We ran r2SCAN on calcium pyrotantalate(110) [C2/m] (5.4 Å thick film) and found that its CBM depth below vacuum is 2.63 eV. When La8GeSe4S3 [R-3m] is calculated with vdW-DF3-opt2, the DOS within ~0.4 eV of EF is 0.492 states/eV per atom. We ran MACE-MPA-0 (machine-learned potential) on SrGa6 [P4/mmm] and found that its ΔEf is -0.29 eV atom⁻¹. We ran HSE06 on MgIrGe(100) [P4/nmm] (12.2 Å thick film) and found that its DOS within ~0.2 eV of EF is 0.342 states/eV per atom. When Ba2ThAg2Se5(100) [C2/m] (12.7 Å thick film) is calculated with vdW-DF2, the calculated direct band gap is 1.372 eV. We ran PBEsol on AgIBr2(100) [C2/m] (14.7 Å thick film) and found that its calculated direct band gap is 0.349 eV. When RuPt4NiSi4 [Pm] is calculated with PBEsol, the DOS within ~0.4 eV of EF is 0.422 states/eV per atom. When CaMgSb2(100) [Pmmn] (4.4 Å thick film) is calculated with PET-OMAD-S (machine-learned potential), the surface formation energy is 0.56 J m-2. When YRh2Zn4(100) [P4_2/mnm] (14.7 Å thick film) is calculated with HSE06, the DOS within ~0.2 eV of EF is 0.284 states/eV per atom. When ScTiAl6 [P4/mmm] is calculated with r2SCAN+SOC, the DOS within ~0.4 eV of EF is 0.390 states/eV per atom. When Pd5NiGeSi2(010) [Amm2] (5.6 Å thick film) is calculated with MACE-MPA-0 (machine-learned potential), the surface formation energy is 1.36 J m-2. We ran AM05 on neutral Se on the S site in ordered BeZn2S0.5Se2.5 [P3m1] (48-atom simulation cell, with respect to the elemental phases) (remark: doubtful: it includes the strain energy of another functional's geometry) and found that its E_form is 0.24 eV. We ran HSE06 on WSi7GeC7 [Cm] (large pair separation) (remark: doubtful: it includes the strain energy of another functional's geometry) and found that its pair interaction energy E_int (negative values indicate attraction) is -1.036 eV. When D019 WIr3 [P63/mmc] is calculated with optB86b-vdW, the DOS within ~0.4 eV of EF is 0.585 states/eV per atom. When neutral interstitial Sn in In3Sn5 [Pmmm] (32-atom simulation cell) is calculated with PBEsol, the largest host-atom relaxation distance is 2.300 Å. When Cu3Au-type VPt3 is calculated with mBEEF, the DOS within ~0.4 eV of EF is 0.837 states/eV per atom, the spin polarization near the Fermi level is 55.69 % and the maximum spin magnetic moment on a single atom is 1.816 μB. Experimentally, VPt3 (phase not stated) has an ordered moment of 1 μB (for V, 1.7 K, atomically ordered). We ran r2SCAN on a neutral Pt vacancy (site 1 of 5) in Sc3HfPt12 [P4/mmm] (32-atom simulation cell) and found that its mean outward displacement of first-shell atoms from the defect site is -0.017 Å and its largest host-atom relaxation distance is 0.026 Å. When S substituting for P in GaAl2PSb2 [Cm] (substitution level 1/6) is calculated with HSE06, the calculated widest gap in the density of states around EF is 1.175 eV and the calculated electronic gap between occupied and empty levels is 0.000 eV. We ran HSE06 on a neutral Nb vacancy (14-fold site) in Nb5B2As [Fmmm] (32-atom simulation cell) and found that its DOS within ~0.4 eV of EF is 0.323 states/eV per atom. We ran HSE06 on Ti3Pt2NiAl3 [P-62m] and found that its elastic-constant Debye temperature TD is 417.8 K. We ran v2-sregTM on Os substituting for Ru (site 2 of 3) in Sr6Ru3O14 [P3] (substitution level 1/6) (remark: not the ground state) and found that its DOS within ~0.4 eV of EF is 0.227 states/eV per atom, its spin polarization near the Fermi level is -70.02 %, its M_tot per cell is 12 μB and its maximum spin magnetic moment on a single atom is 1.899 μB. We ran HSE06 on a (100) surface slab of dihafnium silicide (approximately 10 Å thick, with Ti on the outermost Hf sites) and found that its WF is 3.03 eV. When TaNbIn [I4mm] is calculated with PBEsol, the DOS within ~0.4 eV of EF is 0.817 states/eV per atom. We ran PBEsol on neutral interstitial Ga in In4Ga2N5As [P1] (24-atom simulation cell) (remark: doubtful: a label or description may not fit the structure that was computed) and found that its DOS within ~0.4 eV of EF is 0.164 states/eV per atom. When Ni3W [Pm-3m] is calculated with HSE06, the DOS within ~0.4 eV of EF is 0.587 states/eV per atom, the spin polarization near the Fermi level is 76.80 % and the maximum spin magnetic moment on a single atom is 0.763 μB. When ordered Nb2W2.5Mo0.5(110) [P4/mmm] (9.0 Å thick film) is calculated with AM05, the calculated band-gap energy is 0.00 eV. We ran HSE06 on Ca2Pd2Cu(100) [Fdd2] (7.2 Å thick film) (remark: doubtful: it includes the strain energy of another functional's geometry) and found that its surface formation energy is 1.00 J m-2. We ran HSE12 on EuRhSi3 [I4mm] and found that its DOS within ~0.4 eV of EF is 0.295 states/eV per atom, its spin polarization near the Fermi level is 7.98 % and its maximum spin magnetic moment on a single atom is 6.873 μB. We ran HSE06 on ordered CsLiSe0.25S0.75 [Cm] and found that its average bond length from Se to its 2 closest atoms is 2.332 Å and its average bond length from S to its 2 closest atoms is 2.213 Å. When YRhPdZn(110) [F-43m] (4.5 Å thick film) is calculated with optB86b-vdW, the DOS within ~0.2 eV of EF is 0.442 states/eV per atom. When TiTa4NbGe3 [R3] is calculated with HSE06, the calculated band-gap energy is 0.00 eV. We ran r2SCAN on Ag8Al [I4/mmm] and found that its bulk modulus B0 is 106 GPa.